Relaxed structures from a DFT study of O on Si's site at the Frank partial of interstitial type in Si (Fd-3m)

They can include metastable forms and reference structures, such as a clean host or a free molecule. Learned potentials proposed many of the starting structures, and made any amorphous part.

The defect in the dipole's cell (OSi623), relaxed in r2SCAN:
624
Lattice="20.0514 -20.3168 -0.0005 20.2121 20.3168 -0.0013 0 0 15.3992" pbc="T T T"
Si 25.36 -12.379 0.017
Si 18.649 -9.762 0.016
Si 14.114 -9.177 0.004
Si 20.9 -9.004 0.034
Si 14.135 -6.782 0.041
Si 32.551 -1.354 0.01
Si 25.562 6.784 0.025
Si 18.795 9.022 0.036
Si 21.044 9.771 0.013
Si 14.329 12.416 0.025
Si 25.38 -10.031 0.051
Si 27.664 -9.492 0.091
Si 27.668 -7.101 0.101
Si 20.934 -6.651 0.069
Si 29.926 -6.497 0.104
Si 23.218 -5.952 0.084
Si 16.369 -5.903 0.063
Si 29.939 -4.079 0.129
Si 32.235 -3.702 0.052
Si 23.277 -3.574 0.114
Si 16.386 -3.521 0.111
Si 25.577 -2.857 0.131
Si 11.8 -2.816 0.118
Si 18.665 -2.738 0.116
Si 21.039 2.751 0.11
Si 27.891 2.854 0.093
Si 23.317 3.532 0.093
Si 16.448 3.607 0.13
Si 23.327 5.912 0.051
Si 16.49 5.984 0.093
Si 9.774 6.569 0.126
Si 18.77 6.671 0.069
Si 12.037 7.153 0.112
Si 12.033 9.538 0.094
Si 14.316 10.07 0.056
Si 18.72 -0.366 0.178
Si 25.667 -0.441 0.199
Si 21 0.379 0.168
Si 14.162 2.897 0.161
Si 9.755 4.171 0.174
Si 27.981 0.371 0.3
Si 14.175 0.474 0.273
Si 11.913 -0.295 0.425
O 31.442 -0.097 0.352
Si 8.3 -1.339 1.479
Si 6.012 -1.137 1.608
Si 31.671 1.084 1.578
Si 5.95 1.125 1.663
Si 3.84 1.958 1.75
Si 37.781 1.976 1.744
Si 22.082 18.352 1.744
Si 19.724 -19.146 1.761
Si 17.549 -15.999 1.846
Si 6.388 -4.772 1.842
Si 8.505 -3.637 1.84
Si 35.975 -1.996 1.807
Si 33.914 -1.122 1.844
Si 33.92 1.14 1.777
Si 31.218 3.44 1.751
Si 33.282 4.711 1.832
Si 22.13 16.01 1.842
Si 19.932 19.159 1.769
Si 24.115 -16.058 1.875
Si 19.746 -15.205 1.863
Si 26.441 -13.244 1.942
Si 19.75 -12.873 1.9
Si 15.253 -12.257 1.89
Si 21.986 -12.141 1.919
Si 15.269 -9.894 1.924
Si 10.808 -9.587 1.889
Si 17.499 -9.025 1.944
Si 10.856 -7.205 1.887
Si 33.332 -4.704 1.91
Si 35.641 -4.274 1.895
Si 6.359 4.745 1.9
Si 33.283 7.054 1.866
Si 28.843 7.191 1.874
Si 22.192 9.031 1.94
Si 28.889 9.574 1.883
Si 24.421 9.887 1.917
Si 17.703 12.157 1.922
Si 24.431 12.244 1.886
Si 19.938 12.884 1.9
Si 26.615 13.217 1.864
Si 13.253 13.283 1.947
Si 19.937 15.215 1.864
Si 28.74 -10.423 2.019
Si 22.012 -9.804 1.956
Si 24.288 -9.171 1.977
Si 30.999 -7.46 2.018
Si 24.316 -6.806 2.008
Si 17.522 -6.66 1.982
Si 26.596 -6.181 2.031
Si 12.978 -6.039 1.968
Si 19.787 -5.879 1.996
Si 12.968 -3.6 2.032
Si 19.827 -3.514 2.032
Si 22.121 -2.78 2.04
Si 15.229 -2.738 2.042
Si 24.475 2.754 2.023
Si 19.883 3.53 2.031
Si 26.725 3.618 2.012
Si 19.913 5.894 1.996
Si 26.715 6.048 1.956
Si 13.102 6.214 2.04
Si 22.175 6.67 1.973
Si 15.383 6.834 2.014
Si 8.693 7.51 2.034
Si 15.404 9.198 1.982
Si 17.681 9.822 1.958
Si 10.952 10.47 2.017
Si 26.641 -3.772 2.061
Si 28.916 -3.116 2.103
Si 22.179 -0.405 2.077
Si 17.575 0.422 2.108
Si 24.471 0.357 2.101
Si 17.594 2.8 2.055
Si 10.787 3.16 2.134
Si 13.066 3.804 2.076
Si 15.307 -0.341 2.168
Si 28.885 -0.672 2.357
Si 10.871 0.72 2.427
Si 8.818 -0.067 3.344
Si 30.9 0.021 3.434
Si 5.034 -1.928 3.554
Si 7.14 1.596 3.59
Si 20.747 -18.343 3.694
Si 32.589 -1.61 3.678
Si 2.878 -1.159 3.662
Si 36.901 -1.148 3.737
Si 2.836 1.156 3.673
Si 36.888 1.167 3.717
Si 34.766 1.98 3.711
Si 30.004 4.081 3.713
Si 18.976 18.349 3.728
Si 20.824 -16 3.785
Si 23.042 -15.262 3.803
Si 16.47 -15.219 3.78
Si 16.435 -12.901 3.813
Si 23.076 -12.947 3.842
Si 18.646 -12.095 3.83
Si 11.957 -10.253 3.811
Si 9.708 -6.548 3.801
Si 5.184 -4.219 3.758
Si 9.727 -4.155 3.788
Si 7.438 3.883 3.822
Si 34.511 4.258 3.768
Si 30.006 6.495 3.765
Si 32.122 7.694 3.788
Si 25.576 9.18 3.845
Si 27.741 10.239 3.807
Si 21.05 12.112 3.828
Si 27.786 12.605 3.793
Si 23.262 12.92 3.807
Si 23.227 15.242 3.771
Si 16.657 15.259 3.823
Si 18.871 16.008 3.793
Si 25.355 -12.387 3.867
Si 25.372 -10.042 3.901
Si 18.651 -9.756 3.867
Si 27.657 -9.509 3.942
Si 14.116 -9.177 3.85
Si 20.899 -9.005 3.884
Si 14.136 -6.781 3.888
Si 20.926 -6.655 3.919
Si 23.205 -5.964 3.936
Si 16.371 -5.902 3.91
Si 32.27 -3.889 3.851
Si 27.901 2.817 3.936
Si 23.313 3.532 3.941
Si 23.325 5.913 3.9
Si 16.49 5.984 3.941
Si 18.769 6.671 3.918
Si 25.558 6.789 3.876
Si 18.795 9.022 3.885
Si 12.033 9.538 3.94
Si 21.043 9.772 3.862
Si 14.318 10.065 3.905
Si 14.335 12.41 3.873
Si 16.619 12.95 3.854
Si 27.657 -7.126 3.953
Si 29.919 -6.539 3.963
Si 29.947 -4.14 3.997
Si 23.251 -3.588 3.969
Si 16.387 -3.52 3.958
Si 25.536 -2.878 3.99
Si 11.8 -2.816 3.967
Si 18.668 -2.737 3.961
Si 18.729 -0.364 4.016
Si 21.014 0.379 3.999
Si 21.037 2.752 3.957
Si 14.161 2.897 4.009
Si 16.448 3.607 3.977
Si 9.752 4.169 4.024
Si 9.772 6.568 3.975
Si 12.036 7.153 3.96
Si 25.541 -0.457 4.082
Si 14.174 0.473 4.12
Si 27.8 0.311 4.204
Si 11.913 -0.296 4.273
Si 8.292 -1.341 5.331
Si 31.424 1.352 5.344
Si 6.002 -1.138 5.463
Si 5.934 1.124 5.521
Si 33.702 1.141 5.535
Si 19.787 -19.148 5.645
Si 35.869 -1.956 5.641
Si 33.764 -1.119 5.603
Si 3.819 1.953 5.612
Si 37.866 1.984 5.645
Si 22.111 18.347 5.611
Si 19.971 19.159 5.648
Si 24.108 -16.063 5.728
Si 17.561 -15.992 5.703
Si 19.754 -15.201 5.717
Si 13.076 -13.21 5.721
Si 15.262 -12.235 5.741
Si 10.81 -9.59 5.734
Si 10.858 -7.208 5.733
Si 6.386 -4.772 5.694
Si 35.634 -4.254 5.741
Si 8.504 -3.638 5.691
Si 31.188 3.645 5.665
Si 33.302 4.784 5.699
Si 28.851 7.176 5.702
Si 28.894 9.564 5.72
Si 24.428 12.248 5.737
Si 26.615 13.217 5.714
Si 19.944 15.212 5.72
Si 22.138 16.005 5.696
Si 26.436 -13.249 5.793
Si 19.754 -12.87 5.753
Si 21.988 -12.142 5.771
Si 15.272 -9.878 5.776
Si 22.009 -9.806 5.807
Si 24.284 -9.178 5.828
Si 17.5 -9.02 5.795
Si 17.519 -6.658 5.833
Si 12.979 -6.04 5.816
Si 19.782 -5.881 5.848
Si 33.34 -4.744 5.775
Si 26.727 3.607 5.848
Si 6.354 4.741 5.75
Si 19.91 5.896 5.845
Si 26.717 6.041 5.798
Si 22.172 6.672 5.821
Si 22.19 9.034 5.79
Si 15.406 9.194 5.832
Si 17.684 9.816 5.811
Si 24.418 9.892 5.766
Si 17.709 12.149 5.78
Si 19.942 12.881 5.754
Si 13.254 13.252 5.806
Si 28.736 -10.434 5.871
Si 30.998 -7.484 5.875
Si 24.308 -6.815 5.858
Si 26.587 -6.196 5.88
Si 26.626 -3.789 5.906
Si 12.97 -3.6 5.88
Si 19.815 -3.517 5.885
Si 22.102 -2.785 5.895
Si 15.231 -2.738 5.891
Si 22.13 -0.408 5.942
Si 17.591 2.801 5.904
Si 24.466 2.751 5.87
Si 19.878 3.531 5.878
Si 13.067 3.805 5.925
Si 13.103 6.214 5.888
Si 15.384 6.831 5.864
Si 8.689 7.502 5.886
Si 10.951 10.452 5.87
Si 28.905 -3.145 5.953
Si 15.309 -0.341 6.013
Si 17.578 0.423 5.952
Si 24.394 0.355 5.976
Si 10.788 3.16 5.983
Si 28.816 -0.706 6.214
Si 10.876 0.719 6.274
Si 8.825 -0.068 7.189
Si 30.859 0.061 7.165
Si 5.035 -1.929 7.418
Si 7.149 1.596 7.433
Si 32.533 -1.591 7.495
Si 2.88 -1.159 7.535
Si 36.818 1.168 7.536
Si 34.67 1.943 7.472
Si 20.744 -18.345 7.594
Si 20.822 -16.001 7.644
Si 16.463 -15.229 7.633
Si 9.71 -6.552 7.65
Si 5.184 -4.221 7.613
Si 9.73 -4.158 7.636
Si 36.854 -1.145 7.565
Si 2.834 1.154 7.554
Si 29.955 4.163 7.607
Si 34.506 4.233 7.617
Si 29.983 6.55 7.636
Si 32.117 7.714 7.646
Si 27.79 12.597 7.639
Si 23.227 15.241 7.629
Si 18.866 16.01 7.64
Si 18.938 18.353 7.567
Si 23.04 -15.263 7.657
Si 16.428 -12.909 7.665
Si 23.073 -12.949 7.695
Si 25.353 -12.39 7.719
Si 18.64 -12.1 7.681
Si 11.953 -10.239 7.666
Si 18.647 -9.759 7.718
Si 14.115 -9.171 7.704
Si 20.895 -9.009 7.735
Si 14.135 -6.778 7.74
Si 32.248 -3.88 7.685
Si 7.44 3.883 7.671
Si 23.323 5.915 7.747
Si 25.557 6.791 7.716
Si 18.795 9.021 7.74
Si 25.578 9.18 7.689
Si 21.043 9.771 7.716
Si 27.748 10.228 7.651
Si 21.049 12.112 7.684
Si 14.338 12.395 7.73
Si 23.263 12.919 7.662
Si 16.616 12.956 7.701
Si 16.652 15.269 7.666
Si 25.369 -10.047 7.752
Si 27.653 -9.516 7.793
Si 27.65 -7.134 7.803
Si 20.921 -6.658 7.77
Si 29.914 -6.553 7.813
Si 23.199 -5.969 7.786
Si 16.369 -5.901 7.763
Si 29.931 -4.158 7.848
Si 23.242 -3.593 7.818
Si 16.384 -3.52 7.81
Si 25.527 -2.884 7.837
Si 11.802 -2.817 7.816
Si 18.662 -2.738 7.815
Si 21.028 2.752 7.805
Si 27.883 2.828 7.783
Si 23.303 3.536 7.785
Si 16.449 3.608 7.83
Si 16.49 5.987 7.795
Si 9.772 6.566 7.826
Si 18.77 6.67 7.771
Si 12.036 7.149 7.811
Si 12.034 9.532 7.794
Si 14.32 10.055 7.759
Si 25.508 -0.461 7.929
Si 18.709 -0.365 7.872
Si 20.982 0.38 7.859
Si 14.163 2.898 7.859
Si 9.754 4.168 7.874
Si 27.762 0.307 8.048
Si 14.18 0.474 7.969
Si 11.918 -0.296 8.122
Si 31.39 1.355 9.107
Si 8.31 -1.341 9.179
Si 6.024 -1.138 9.313
Si 33.728 -1.112 9.426
Si 5.961 1.124 9.371
Si 33.664 1.147 9.357
Si 19.689 -19.146 9.508
Si 6.392 -4.778 9.543
Si 8.509 -3.64 9.54
Si 35.837 -1.945 9.483
Si 3.853 1.958 9.463
Si 37.733 1.969 9.515
Si 31.179 3.639 9.505
Si 33.295 4.774 9.547
Si 22.127 16.009 9.549
Si 22.067 18.352 9.466
Si 19.912 19.159 9.503
Si 24.116 -16.058 9.578
Si 17.539 -16.004 9.56
Si 19.739 -15.21 9.571
Si 13.075 -13.217 9.568
Si 26.44 -13.246 9.644
Si 19.743 -12.878 9.606
Si 15.258 -12.239 9.593
Si 21.979 -12.147 9.623
Si 15.271 -9.881 9.626
Si 10.808 -9.585 9.592
Si 17.499 -9.021 9.646
Si 10.856 -7.205 9.588
Si 33.337 -4.737 9.606
Si 35.628 -4.246 9.583
Si 6.36 4.744 9.601
Si 26.707 6.055 9.644
Si 28.838 7.198 9.576
Si 22.194 9.031 9.641
Si 28.887 9.578 9.584
Si 24.423 9.885 9.616
Si 17.7 12.16 9.633
Si 24.433 12.242 9.587
Si 19.935 12.887 9.607
Si 26.621 13.21 9.563
Si 19.932 15.218 9.575
Si 28.738 -10.431 9.723
Si 22.004 -9.811 9.659
Si 24.28 -9.182 9.679
Si 30.998 -7.482 9.728
Si 24.302 -6.82 9.709
Si 17.519 -6.659 9.684
Si 26.58 -6.202 9.73
Si 12.978 -6.038 9.669
Si 19.782 -5.882 9.7
Si 12.969 -3.599 9.733
Si 19.815 -3.517 9.737
Si 22.104 -2.785 9.748
Si 15.23 -2.738 9.743
Si 24.45 2.756 9.713
Si 19.881 3.53 9.732
Si 26.7 3.627 9.684
Si 19.913 5.893 9.697
Si 13.104 6.215 9.741
Si 22.176 6.669 9.674
Si 15.383 6.837 9.72
Si 8.692 7.505 9.736
Si 15.403 9.203 9.693
Si 17.68 9.824 9.663
Si 10.952 10.455 9.722
Si 13.252 13.258 9.651
Si 26.614 -3.798 9.753
Si 28.886 -3.154 9.794
Si 22.115 -0.408 9.791
Si 17.575 0.423 9.811
Si 24.371 0.36 9.82
Si 17.593 2.8 9.756
Si 10.79 3.161 9.833
Si 13.069 3.805 9.776
Si 15.307 -0.341 9.869
Si 28.77 -0.718 10.024
Si 10.881 0.72 10.124
Si 30.819 0.048 10.903
Si 8.833 -0.07 11.042
Si 5.041 -1.932 11.255
Si 32.486 -1.591 11.316
Si 7.161 1.597 11.288
Si 20.753 -18.343 11.405
Si 2.888 -1.159 11.365
Si 36.772 -1.144 11.44
Si 2.841 1.154 11.379
Si 36.668 1.167 11.431
Si 34.464 1.902 11.4
Si 29.945 4.132 11.449
Si 18.876 18.364 11.431
Si 20.827 -16.001 11.487
Si 23.044 -15.259 11.505
Si 16.434 -15.249 11.487
Si 16.413 -12.924 11.518
Si 23.076 -12.945 11.544
Si 18.628 -12.108 11.533
Si 11.956 -10.247 11.518
Si 9.709 -6.549 11.504
Si 5.186 -4.223 11.458
Si 9.73 -4.157 11.489
Si 32.253 -3.879 11.518
Si 7.444 3.885 11.522
Si 34.467 4.206 11.48
Si 29.994 6.531 11.489
Si 32.118 7.703 11.496
Si 25.578 9.177 11.545
Si 27.744 10.234 11.514
Si 21.051 12.111 11.53
Si 27.788 12.601 11.496
Si 23.264 12.918 11.508
Si 23.228 15.24 11.473
Si 16.63 15.285 11.523
Si 18.847 16.019 11.495
Si 25.356 -12.385 11.569
Si 25.374 -10.04 11.602
Si 18.643 -9.766 11.569
Si 27.657 -9.507 11.644
Si 14.114 -9.174 11.554
Si 20.894 -9.01 11.587
Si 14.135 -6.78 11.591
Si 20.924 -6.659 11.622
Si 23.204 -5.964 11.637
Si 16.369 -5.902 11.613
Si 27.857 2.834 11.6
Si 23.31 3.533 11.643
Si 23.325 5.913 11.602
Si 16.491 5.984 11.644
Si 18.771 6.67 11.62
Si 25.559 6.787 11.575
Si 18.796 9.021 11.586
Si 12.034 9.538 11.646
Si 21.045 9.77 11.563
Si 14.314 10.082 11.618
Si 14.322 12.434 11.597
Si 16.606 12.97 11.555
Si 27.657 -7.122 11.653
Si 29.916 -6.538 11.663
Si 29.943 -4.138 11.692
Si 23.251 -3.59 11.671
Si 16.385 -3.52 11.661
Si 25.536 -2.873 11.686
Si 11.801 -2.816 11.668
Si 18.664 -2.738 11.667
Si 18.718 -0.365 11.73
Si 20.997 0.379 11.723
Si 21.034 2.751 11.66
Si 14.163 2.897 11.71
Si 16.449 3.607 11.68
Si 9.757 4.172 11.724
Si 9.775 6.57 11.677
Si 12.039 7.154 11.662
Si 25.491 -0.458 11.76
Si 27.719 0.344 11.842
Si 14.177 0.474 11.823
Si 11.917 -0.295 11.974
Si 8.304 -1.342 13.029
Si 30.937 1.089 13.032
Si 6.015 -1.138 13.158
Si 5.953 1.125 13.214
Si 19.732 -19.148 13.319
Si 33.568 -1.104 13.324
Si 33.329 1.129 13.287
Si 3.842 1.958 13.302
Si 37.79 1.97 13.303
Si 22.09 18.347 13.294
Si 19.945 19.159 13.32
Si 24.116 -16.059 13.426
Si 17.554 -16.004 13.397
Si 19.749 -15.203 13.414
Si 15.234 -12.265 13.443
Si 10.809 -9.59 13.442
Si 10.857 -7.208 13.438
Si 6.389 -4.774 13.393
Si 35.6 -4.226 13.444
Si 8.506 -3.639 13.391
Si 35.721 -1.916 13.365
Si 31.07 3.479 13.361
Si 33.226 4.699 13.399
Si 33.256 7.048 13.421
Si 28.851 7.182 13.43
Si 28.892 9.567 13.437
Si 24.431 12.244 13.437
Si 26.616 13.216 13.415
Si 19.935 15.217 13.414
Si 22.131 16.006 13.392
Si 26.441 -13.244 13.492
Si 19.753 -12.869 13.451
Si 21.991 -12.133 13.471
Si 15.261 -9.899 13.476
Si 22.022 -9.793 13.507
Si 24.302 -9.152 13.528
Si 17.492 -9.03 13.496
Si 33.285 -6.996 13.525
Si 17.517 -6.664 13.534
Si 12.978 -6.04 13.519
Si 19.781 -5.883 13.549
Si 33.297 -4.65 13.507
Si 26.726 3.609 13.545
Si 6.361 4.745 13.45
Si 19.913 5.894 13.547
Si 26.718 6.042 13.5
Si 22.175 6.669 13.524
Si 22.193 9.031 13.49
Si 15.405 9.199 13.534
Si 17.682 9.82 13.508
Si 24.421 9.887 13.468
Si 17.703 12.155 13.473
Si 19.938 12.885 13.45
Si 28.74 -10.426 13.572
Si 30.994 -7.469 13.579
Si 24.34 -6.779 13.557
Si 26.63 -6.135 13.576
Si 26.709 -3.699 13.595
Si 12.969 -3.6 13.583
Si 19.819 -3.517 13.587
Si 29.011 -2.978 13.609
Si 22.11 -2.783 13.599
Si 15.229 -2.738 13.594
Si 17.594 2.8 13.607
Si 24.47 2.751 13.571
Si 19.882 3.53 13.584
Si 13.068 3.805 13.626
Si 13.104 6.215 13.59
Si 15.384 6.834 13.565
Si 8.693 7.509 13.586
Si 10.953 10.464 13.573
Si 22.149 -0.407 13.655
Si 29.062 -0.397 13.716
Si 15.307 -0.341 13.72
Si 17.575 0.423 13.662
Si 24.425 0.355 13.692
Si 10.79 3.161 13.683
Si 10.877 0.721 13.975
Si 8.827 -0.068 14.891
Si 5.036 -1.928 15.104
Si 7.153 1.597 15.134
Si 34.577 1.9 15.124
Si 20.749 -18.342 15.245
Si 2.881 -1.158 15.21
Si 36.836 -1.145 15.239
Si 2.837 1.155 15.225
Si 36.757 1.166 15.2
Si 18.925 18.355 15.24
Si 20.827 -15.999 15.334
Si 16.448 -15.247 15.321
Si 5.183 -4.219 15.308
Si 9.729 -4.156 15.338
Si 29.961 4.121 15.322
Si 34.491 4.196 15.298
Si 27.787 12.602 15.343
Si 23.226 15.241 15.322
Si 18.857 16.012 15.335
Si 23.045 -15.257 15.352
Si 16.42 -12.923 15.359
Si 23.08 -12.942 15.392
Si 18.634 -12.105 15.378
Si 11.957 -10.251 15.368
Si 9.708 -6.549 15.352
Si 7.442 3.884 15.371
Si 30.001 6.52 15.35
Si 32.12 7.698 15.352
Si 25.579 9.176 15.394
Si 27.743 10.235 15.359
Si 21.049 12.112 15.378
Si 23.263 12.919 15.358
Si 16.612 12.96 15.393
Si 16.641 15.272 15.354
